DFT results

r2SCAN+rVV10 run on trigonal C18Ca3F2 (P3m1, trigonal) finished: G = 95 GPa, tensile modulus = 235 GPa
r2SCAN meta-GGA run on Ge11Si5O32 (Cmmm) finished: G = 166 GPa, tensile modulus = 412 GPa
r2SCAN meta-GGA run on wurtzite-derived Mg2SbN3 (Cmc21) finished: G = 65 GPa, tensile modulus = 165 GPa
r2SCAN+D4 run on tetragonal O8Pr7Te2 (P-4m2, tetragonal) finished: G = 35 GPa, tensile modulus = 91 GPa
r2SCAN+U run on orthorhombic FeK2O4Ti (Pca21, orthorhombic) finished: G = 21 GPa, tensile modulus = 55 GPa
r2SCAN+rVV10 run on Li4CuGa2SbS8 (Pc) finished: G = 21 GPa, tensile modulus = 55 GPa
r2SCAN+rVV10 run on monoclinic Ge4Nb16RbTe16 (Pm, monoclinic) finished: G = 15 GPa, tensile modulus = 38 GPa
r2SCAN meta-GGA run on orthorhombic C4WZr3 (Cmmm, orthorhombic) finished: G = 195 GPa, tensile modulus = 471 GPa
r2SCAN+U run on rhombohedral AlCr3LiO8V (R3m, rhombohedral) finished: G = 85 GPa, tensile modulus = 219 GPa
r2SCAN+U run on monoclinic CrMg24O30V5 (C2/m, monoclinic) finished: G = 107 GPa, tensile modulus = 265 GPa
r2SCAN meta-GGA run on rhombohedral AlLa2O6Rh (R-3, rhombohedral) finished: G = 77 GPa
r2SCAN+rVV10 run on tetragonal Cs2F10K2Mg3 (I4/mmm, tetragonal) finished: G = 32 GPa, tensile modulus = 80 GPa
r2SCAN meta-GGA run on Al2O3 (C2/c) finished: G = 123 GPa, tensile modulus = 311 GPa [experiment: Al2O3 (corundum, R-3c): Young's modulus = 400 GPa (ceramic, sintered); Al2O3 (phase not stated): shear modulus = 150 GPa (298 K)]
DFT (PBEsol) run on monoclinic B2Pd5 (C2/c, monoclinic) finished: G = 62 GPa, tensile modulus = 169 GPa
r2SCAN meta-GGA run on B35 FeGe finished: G = 66 GPa, tensile modulus = 165 GPa
DFT (PBEsol) run on trigonal Fe3SbTi2 (P-3m1, trigonal) finished: G = 77 GPa, tensile modulus = 205 GPa
r2SCAN meta-GGA run on orthorhombic O8Ru3Ti (Immm, orthorhombic) finished: G = 102 GPa, tensile modulus = 269 GPa
r2SCAN meta-GGA run on tetragonal LaRu3SnZr4 (P4/nmm, tetragonal) finished: G = 54 GPa, tensile modulus = 140 GPa
r2SCAN meta-GGA run on trigonal N21Na2Sb6Sc24 (P-31m, trigonal) finished: G = 71 GPa, tensile modulus = 179 GPa
r2SCAN meta-GGA run on hexagonal Ir2Si3 (P63/mmc, hexagonal) finished: G = 62 GPa, tensile modulus = 169 GPa
r2SCAN+rVV10 run on monoclinic GaTe5Y5 (C2/m, monoclinic) finished: G = 33 GPa, tensile modulus = 80 GPa
r2SCAN+rVV10 run on monoclinic InO4Sb (P21/c, monoclinic) finished: G = 91 GPa, tensile modulus = 235 GPa
r2SCAN meta-GGA run on orthorhombic Co2MnRe (Cmcm, orthorhombic) finished: G = 115 GPa, tensile modulus = 293 GPa
r2SCAN meta-GGA run on half-Heusler CoSbTi finished: G = 85 GPa, tensile modulus = 215 GPa [experiment: Young's modulus = 196 GPa (half-Heusler, polycrystal, PEM)]
r2SCAN meta-GGA run on Hf2ZrAlC2 (P63/mmc) finished: G = 126 GPa, tensile modulus = 299 GPa
r2SCAN meta-GGA run on tetragonal Bi2O4Sr (I4/mmm, tetragonal) finished: G = 23 GPa, tensile modulus = 58 GPa
r2SCAN meta-GGA run on orthorhombic Al3BC (Ibca, orthorhombic) finished: G = 127 GPa, tensile modulus = 295 GPa
r2SCAN+D4 run on triclinic I4Nb2Se3Te (P1, triclinic) finished: G = 12 GPa, tensile modulus = 29 GPa
r2SCAN+rVV10 run on tetragonal Ge3K2Pd3 (P4/nmm, tetragonal) finished: G = 18 GPa, tensile modulus = 48 GPa
r2SCAN meta-GGA run on trigonal GeHf9Te17 (P3m1, trigonal) finished: G = 15 GPa, tensile modulus = 36 GPa
r2SCAN meta-GGA run on cubic Al2NiPd (Fm-3m, cubic) finished: G = 64 GPa, tensile modulus = 170 GPa
r2SCAN meta-GGA run on Fe20Ge3B6 (Fm-3m) finished: G = 77 GPa, tensile modulus = 203 GPa